Simulation summary

HSE06+D3(BJ) run on Pd4Se3S5 (space group No. 156) finished: average DOS within approximately ±0.4 eV of the Fermi level = 0.245 states/eV per atom
MS-B86bl run on intermetallic CdSnBi2 (space group No. 122) finished: average DOS within approximately ±0.4 eV of the Fermi level = 0.168 states/eV per atom
LDA run on intermetallic Hg3Cu (space group No. 221) finished: average DOS within approximately ±0.4 eV of the Fermi level = 0.367 states/eV per atom
SCAN+rVV10 run on intermetallic Mg6Hf2ZrIn3 (space group No. 12), pressurized to 4 GPa finished: average DOS within approximately ±0.4 eV of the Fermi level = 0.414 states/eV per atom
rev-vdW-DF2 run on Rh2PdAuNi4Ge4 (space group No. 107), +1.6% biaxial strain in (001), no Poisson relaxation finished: average DOS within approximately ±0.4 eV of the Fermi level = 0.352 states/eV per atom
optB88-vdW run on Hg3Ga3SbAs2Te3 (space group No. 8) finished: average DOS within approximately ±0.4 eV of the Fermi level = 0.088 states/eV per atom
r²SCAN run on magnesium tantalum boride MgTa3B8 (space group No. 191) finished: average DOS within approximately ±0.4 eV of the Fermi level = 0.235 states/eV per atom
GGA-PBEsol run on L10 PdZn finished: average DOS within approximately ±0.4 eV of the Fermi level = 0.322 states/eV per atom, Drude ħω_p (rms average over x, y and z) = 7.276 eV, unscreened plasma energy in the basal plane = 7.788 eV, Drude plasma energy ħω_p along the c axis = 6.126 eV, ρ0λ averaged over transport directions = 9.270 10⁻¹⁶ Ω m², in-plane ρλ product = 7.877 10⁻¹⁶ Ω m²
GGA-PBEsol run on Cu3AsSe4 (space group I-42m) finished: average DOS within approximately ±0.4 eV of the Fermi level = 0.394 states/eV per atom
r2SCAN-L run on intermetallic Rh3Pt3Au2Zn4 (space group No. 139), ε_[001] = -2.4%, uniaxial finished: average DOS within approximately ±0.4 eV of the Fermi level = 0.673 states/eV per atom
GGA-PBEsol run on CrNi4 (space group I4/m) finished: average DOS within approximately ±0.4 eV of the Fermi level = 1.352 states/eV per atom, frequency of the highest optical mode at Γ in the computed cell = 294.6 1/cm
GGA-PBEsol run on Co8B3C (space group No. 89) finished: average DOS within approximately ±0.4 eV of the Fermi level = 1.041 states/eV per atom, near-EF spin polarization = -46.37 %, highest spin magnetic moment among all atomic sites = 0.923 Bohr magnetons
LDA run on scandium bismuth sulfide Sc3Bi2S (space group No. 12) finished: average DOS within approximately ±0.4 eV of the Fermi level = 0.438 states/eV per atom
r²SCAN run on Ge2Nb4GaSiSb4 (space group No. 121) finished: average DOS within approximately ±0.4 eV of the Fermi level = 0.257 states/eV per atom, frequency of the highest optical mode at Γ in the computed cell = 315.9 1/cm, enthalpy of mixing ΔH_mix from the P-4m2 end members GeNb2SiSb2 and GeNb2GaSb2 = -9.287 meV atom⁻¹
r²SCAN run on HgO2 (space group Pa-3), at 10 GPa finished: average DOS within approximately ±0.4 eV of the Fermi level = 0.165 states/eV per atom
N12 run on intermetallic Cu3Sn2Pb (space group No. 155), using the Ir3Sn2Pb cell parameters (remark: doubtful) finished: average DOS within approximately ±0.4 eV of the Fermi level = 0.345 states/eV per atom
WC run on In5N2PSb2 (space group No. 44) finished: average DOS within approximately ±0.4 eV of the Fermi level = 0.168 states/eV per atom
r²SCAN run on niobium tungsten sulfide NbWS4 (space group No. 10) finished: average DOS within approximately ±0.4 eV of the Fermi level = 0.452 states/eV per atom
HSE12s run on intermetallic Co6ZnGaPb4 (space group No. 191) (remark: doubtful: the cell isn't fully relaxed) finished: average DOS within approximately ±0.4 eV of the Fermi level = 0.380 states/eV per atom, near-EF spin polarization = -4.22 %, highest spin magnetic moment among all atomic sites = 2.144 Bohr magnetons
HSEsol run on Ge (germanium) (space group No. 166) (remark: doubtful) finished: average DOS within approximately ±0.4 eV of the Fermi level = 0.297 states/eV per atom, frequency of the highest optical mode at Γ in the computed cell = 202.3 1/cm
vdW-DF run on intermetallic Hf2ZrGa3Al6 (space group No. 69) finished: average DOS within approximately ±0.4 eV of the Fermi level = 0.335 states/eV per atom
rVV10 run on Sn2ZrSe5Te (space group No. 8) finished: average DOS within approximately ±0.4 eV of the Fermi level = 0.415 states/eV per atom, shear modulus (VRH average) = 12.88 GPa, E_VRH = 34.21 GPa, frequency of the highest optical mode at Γ in the computed cell = 215.4 1/cm, VRH Poisson's ratio = 0.329
GGA-PBEsol run on intermetallic Pt2Ni2Cu3Ru (space group No. 69) finished: average DOS within approximately ±0.4 eV of the Fermi level = 1.158 states/eV per atom, shear modulus (VRH average) = 87.72 GPa, E_VRH = 233.9 GPa, frequency of the highest optical mode at Γ in the computed cell = 276.4 1/cm, enthalpy of mixing ΔH_mix from the P4/mmm end members PtNiCu2 and PtNiRu2 = 41.85 meV atom⁻¹, VRH Poisson's ratio = 0.334
HSE run on strontium zinc fluoride SrZnF5 (space group No. 15) finished: average DOS within approximately ±0.4 eV of the Fermi level = 0.357 states/eV per atom
N12 run on intermetallic PtRhCu10 (space group No. 12) finished: average DOS within approximately ±0.4 eV of the Fermi level = 0.391 states/eV per atom, enthalpy of mixing ΔH_mix from the Cmmm end members RhCu5 and PtCu5 = 2.363 meV atom⁻¹
r²SCAN run on intermetallic Ir2CuMg (space group No. 35) finished: average DOS within approximately ±0.4 eV of the Fermi level = 0.703 states/eV per atom, frequency of the highest optical mode at Γ in the computed cell = 342.8 1/cm
GGA-PBEsol run on intermetallic CoPdNi4 (space group No. 10) finished: average DOS within approximately ±0.4 eV of the Fermi level = 1.386 states/eV per atom, near-EF spin polarization = -69.53 %, frequency of the highest optical mode at Γ in the computed cell = 297.2 1/cm, highest spin magnetic moment among all atomic sites = 1.838 Bohr magnetons, enthalpy of mixing ΔH_mix from the I4/mmm end members CoNi2 and PdNi2 = 27.74 meV atom⁻¹
HSE run on intermetallic Ta5Mo (space group No. 10) finished: average DOS within approximately ±0.4 eV of the Fermi level = 0.894 states/eV per atom
LAK run on Cr2B (space group I4/mcm) finished: average DOS within approximately ±0.4 eV of the Fermi level = 0.697 states/eV per atom
r2SCAN+D3(BJ) run on TaMo3Se7Te (space group P3m1), at 3 GPa finished: average DOS within approximately ±0.4 eV of the Fermi level = 0.216 states/eV per atom
GGA-PBEsol run on Ca4Zn (space group I4/mmm) finished: average DOS within approximately ±0.4 eV of the Fermi level = 1.011 states/eV per atom
r²SCAN run on intermetallic Rh6ZnGaSn4 (space group No. 191) finished: average DOS within approximately ±0.4 eV of the Fermi level = 0.608 states/eV per atom, shear modulus (VRH average) = 62.89 GPa, E_VRH = 165.0 GPa, elastic stiffness c11 = 213.2 GPa, elastic stiffness c12 = 107.7 GPa, elastic stiffness c13 = 99.95 GPa